Computed values

Q: What does HSE12s give for ScPd₂Ga (112̄0) [P6₃/mmc, no. 194] (10.6 Å thick)?
A: The calculated electronic band gap is 0.0 eV.

Q: What does PBEsol+DMFT give for BaFeRhAs₂ (100) [I4̄m2, no. 119] (4.0 Å thick)?
A: The calculated electronic band gap is 0.0 eV.

Task: estimate the HSE06 hybrid DFT result for Ca₃YHf₂As₆ (010) [C2/m, no. 12] (5.9 Å thick).
Answer: calculated electronic band gap 0.0 eV

Q: What does HSEsol give for W4Ir5Zn [P4/mmm]?
A: The calculated electronic band gap is 0.0 eV.

Q: What does HSE06 hybrid DFT give for the (11-20) surface of MgLa2VO6 [R-3] (5.5 Å film)?
A: The calculated electronic band gap is 3.1 eV.

Task: estimate the HSE06 hybrid DFT result for the (101) surface of Nb4NiAs [P4/mcc] (5.8 Å film).
Answer: calculated electronic band gap 0.0 eV

Task: estimate the HSE06+D3(BJ) result for an isolated sheet of Hf₃PtS₈ [P2/m, no. 10] (2-layer).
Answer: calculated electronic band gap 1.9 eV

Task: estimate the AM05 result for magnesium orthotitanate [P1̄, no. 2].
Answer: calculated electronic band gap 2.7 eV

Q: What does HSE12s give for MnAuZn₂ (100) [I4̄m2, no. 119] (6.0 Å thick)?
A: The calculated electronic band gap is 0.0 eV.

Task: estimate the r2SCAN meta-GGA result for the (100) surface of Mg3Ru [I4/mmm] (10.2 Å film).
Answer: calculated electronic band gap 0.0 eV

Task: estimate the HSE06 hybrid DFT result for Zn₃As₂O₈ [P1̄, no. 2].
Answer: calculated electronic band gap 4.1 eV

Q: What does r2SCAN meta-GGA give for YSc₅S₆ (010) [C2/m, no. 12] (5.5 Å thick)?
A: The calculated electronic band gap is 0.0 eV.